First-principles data

bare (110) face of tungsten, reaction Hf(NMe2)4 → Hf(NMe2)3* + NMe2* (Hf(NMe2)4 = tetrakis(dimethylamido)hafnium) at a full inhibitor layer of (3-aminopropyl)triethoxysilane (bound by APTES → SiC7H18NO2* + C2H5O*; 1.3 per nm²), 1.48 nm² supercell by optB88-vdW//r2SCAN+rVV10 (remark: not checked against measurements; an unconfirmed saddle; the reference layer relaxed to a lower form) → E$_{TS}$ − E(separated reactants) 2.01 eV, shift of the transition-state energy by the inhibitor, inhibited less uninhibited surface, each at its best site 4.97 eV
bare TiN(100), reaction [C3H4F3S]* + Ru(EtCp)2 → EtCp* + [C3H4F3S]Ru(EtCp) (Ru(EtCp)2 = bis(ethylcyclopentadienyl)ruthenium) at a full inhibitor layer of CF3C2H4SH (bound by CF3C2H4SH → C3H4SF3* + ½ H2; 5.6 per nm²), 1.78 nm² cell by rev-vdW-DF2//r2SCAN+rVV10 (remark: not checked against measurements; from a constrained structure, not a true saddle) → E$_{TS}$ − E(separated reactants) 12.26 eV, activation barrier from the adsorbed state 12.89 eV
amorphous HfO$_{2}$ surface with an OH density of 6.7 nm⁻², reaction O-H* + Hf(NO3)4 → O-Hf(NO3)3* + HNO3 at a full inhibitor layer of (dimethylamino)trimethylsilane (bound by SiMe3(NMe2) + H* → SiC3H9* + C2H7N; 2.5 per nm²), less one molecule per cell,, 1.19 nm² supercell by ωB97M-V//r2SCAN+rVV10 (remark: not checked against measurements; from a constrained structure, not a true saddle; one patch of a glass that a learned potential made; the true top may be higher) → E$_{TS}$ − E(separated reactants) -0.89 eV, activation barrier from the adsorbed state 1.54 eV, shift of the transition-state energy by the inhibitor, inhibited less uninhibited surface, each at its best site 0.76 eV
Ru(0001) with O adatoms occupying 25% of the hcp hollow sites in a (2×2) array, reaction [C6H5N]* + Hf(NMe2)4 → NMe2* + [C6H5N]Hf(NMe2)3 (Hf(NMe2)4 = tetrakis(dimethylamido)hafnium) at a full inhibitor layer of aniline (bound by aniline → C6H6N* + ½ H2; 4.0 per nm²), less one molecule per cell,, 1.76 nm² supercell by rev-vdW-DF2//r2SCAN+rVV10 (remark: not checked against measurements; the top may be a constrained point on the way into the layer) → E$_{TS}$ − E(separated reactants) 1.76 eV, activation barrier from the adsorbed state 2.66 eV
amorphous SiO$_{2}$ surface with an OH density of 4.1 nm⁻², reaction O-[C3H9Si]* + Y(MeCp)3 → O-Y(MeCp)2* + [C3H9Si]MeCp (Y(MeCp)3 = tris(methylcyclopentadienyl)yttrium) at a full inhibitor layer of (dimethylamino)trimethylsilane (bound by SiMe3(NMe2) + H* → SiC3H9* + C2H7N; 2.8 per nm²), 1.45 nm² supercell by optB88-vdW//r2SCAN+rVV10 (remark: not checked against measurements; a higher saddle may lie on the way; one patch of a glass that a learned potential made; the slab has a lower form) → E$_{TS}$ − E(separated reactants) 2.55 eV, activation barrier from the adsorbed state 3.59 eV
bare (111) face of copper, reaction Hf(NMe2)4 → C8H23HfN4* + H* (by C-H scission; Hf(NMe2)4 = tetrakis(dimethylamido)hafnium) at a full inhibitor layer of octylphosphonic acid (bound by OctPO3H2 → PC8H18O3* + ½ H2; 5.4 per nm²), 1.48 nm² supercell by r2SCAN+rVV10 (remark: not checked against measurements; a structure isn't fully relaxed; a surface atom is drawn up, over an unknown barrier; from a constrained structure, not a true saddle; its electronic state is in doubt; the inhibitors move aside, over an unknown barrier) → E$_{TS}$ − E(separated reactants) 5.00 eV, activation barrier from the adsorbed state 5.55 eV
wurtzite CoO(0001) with 5.7 bridging OH per nm² (a model of cobalt's native oxide), reaction O-H* + Hf(NMe2)4 → O-Hf(NMe2)3* + HNMe2 (Hf(NMe2)4 = tetrakis(dimethylamido)hafnium) at a full inhibitor layer of bis(dimethylamino)dimethylsilane (bound by SiMe2(NMe2)2 + H* → SiC4H12N* + C2H7N; 2.8 per nm²), 1.40 nm² cell by optB88-vdW//r2SCAN+rVV10 (remark: not checked against measurements; from a constrained structure, not a true saddle; this method nearly closes the oxide's gap) → E$_{TS}$ − E(separated reactants) 5.05 eV, activation barrier from the adsorbed state 5.90 eV
bare Mo(110), reaction MoCl5 → MoCl4* + Cl* at a full inhibitor layer of 1,3-diisopropylimidazol-2-ylidene (bound by IiPr → C9H15N2* + ½ H2; 2.0 per nm²), 1.54 nm² cell by optB88-vdW//r2SCAN+rVV10 (remark: not checked against measurements; from a constrained structure, not a true saddle; the reference layer relaxed to a lower form) → E$_{TS}$ − E(separated reactants) -2.14 eV